Calculations on PbZn3TeSSe2 (space group Cm) with PET-OMat-S (machine-learned potential) (remark: doubtful: the cell and its end members may not have kept one structure) yield an energy of mixing from PbZn3S2Se2 and PbZn3Te2Se2 in the Cmm2 structure of -4.653 meV/atom.